{"formula": "AuInO2", "sg": "P63/mmc", "xc": "DFT-r2SCAN", "ΔEf [eV atom⁻¹]": -1.2}
{"formula": "Y5CuS4", "sg": "I4/m", "xc": "DFT-HSE06", "ΔEf [eV atom⁻¹]": -1.8}
{"formula": "Nb6PdPt", "sg": "Pm-3", "xc": "DFT-r2SCAN", "ΔEf [eV atom⁻¹]": -0.3}
{"formula": "Er7Ni2Te2", "sg": "Imm2", "xc": "r²SCAN+rVV10", "ΔEf [eV atom⁻¹]": -0.8}
{"formula": "Ca4MgZn(AsO4)4·4H2O", "sg": "P-1", "xc": "DFT-r2SCAN", "ΔEf [eV atom⁻¹]": -1.9}
{"formula": "Fe8C", "sg": "I4/mmm", "xc": "DFT-r2SCAN", "ΔEf [eV atom⁻¹]": 0.1}
{"formula": "Mn5Cr4O12", "sg": "P-1", "xc": "r²SCAN+U", "ΔEf [eV atom⁻¹]": -2.2}
{"formula": "olivine-type NaLuGeO4", "xc": "r²SCAN0", "ΔEf [eV atom⁻¹]": -2.7}
{"formula": "PrNHCl", "sg": "Pnma", "xc": "rev-vdW-DF2", "ΔEf [eV atom⁻¹]": -1.5}
{"formula": "Sr6Y2Al4O15", "sg": "C2", "xc": "DFT-HSE06", "ΔEf [eV atom⁻¹]": -3.2}
{"formula": "Sr3ThSe7", "sg": "Imm2", "xc": "r²SCAN+rVV10", "ΔEf [eV atom⁻¹]": -1.8}
{"formula": "NiTeO4", "sg": "P21/c", "xc": "r²SCAN+U", "ΔEf [eV atom⁻¹]": -1.2}
{"formula": "ErThCo", "sg": "P21/m", "xc": "DFT-r2SCAN", "ΔEf [eV atom⁻¹]": -0.1}
{"formula": "In2Te2Se", "sg": "Cc", "xc": "DFT-r2SCAN", "ΔEf [eV atom⁻¹]": -0.5}
{"formula": "Tm2Ta3Si4", "sg": "P21/c", "xc": "DFT-r2SCAN", "ΔEf [eV atom⁻¹]": -0.8}
{"formula": "Cs2Cu2Sb2Se5", "sg": "P-1", "xc": "r²SCAN+rVV10", "ΔEf [eV atom⁻¹]": -0.7}
{"formula": "Ba2BiH", "sg": "P4/nmm", "xc": "DFT-r2SCAN", "ΔEf [eV atom⁻¹]": -1.0}
{"formula": "PrAlGe", "sg": "I41md", "xc": "DFT-r2SCAN", "ΔEf [eV atom⁻¹]": -0.8}
{"formula": "CuGaGeTe4", "sg": "I-4", "xc": "DFT-r2SCAN", "ΔEf [eV atom⁻¹]": -0.2}
{"formula": "CoGa4Al", "sg": "I4/mcm", "xc": "DFT-r2SCAN", "ΔEf [eV atom⁻¹]": -0.1}
{"formula": "PrLuO3 perovskite", "xc": "r²SCAN+rVV10", "ΔEf [eV atom⁻¹]": -3.8}
{"formula": "Ti5Sn2", "sg": "R-3m", "case": "treated as non-magnetic", "xc": "DFT-r2SCAN", "ΔEf [eV atom⁻¹]": -0.3}
{"formula": "CuSnSbTe3", "sg": "R3m", "case": "treated as non-magnetic", "xc": "r²SCAN+rVV10", "ΔEf [eV atom⁻¹]": -0.1}
{"formula": "Mg2PbN", "sg": "P-3m1", "xc": "DFT-r2SCAN", "ΔEf [eV atom⁻¹]": -0.4}
{"formula": "Bi2Sn2S5", "sg": "P-3m1", "xc": "rev-vdW-DF2", "ΔEf [eV atom⁻¹]": -0.4}
{"formula": "tetragonal TiSnO3", "xc": "DFT-HSE06", "ΔEf [eV atom⁻¹]": -2.3}
{"formula": "PrRh5P2", "sg": "Immm", "xc": "DFT-r2SCAN", "ΔEf [eV atom⁻¹]": -0.9}
{"formula": "GdZnSn", "sg": "P63/mmc", "xc": "DFT-r2SCAN", "ΔEf [eV atom⁻¹]": -0.7}
{"formula": "K2TiSi3O9", "sg": "R3", "xc": "DFT-r2SCAN", "ΔEf [eV atom⁻¹]": -3.0, "experimental value": "K2TiSi3O9 (wadeite, P63/m): formation enthalpy = -4395.1 kJ/mol (298 K, drop-solution calorimetry)"}
{"formula": "Hf2CdN", "sg": "P63/mmc", "xc": "DFT-r2SCAN", "ΔEf [eV atom⁻¹]": -1.0}
{"formula": "Ti2Nb3Mo4", "sg": "P-3m1", "xc": "vdW-DF-cx", "ΔEf [eV atom⁻¹]": -0.1}
{"formula": "Ca6TeS5", "sg": "C2/m", "xc": "DFT-HSE06", "ΔEf [eV atom⁻¹]": -2.2}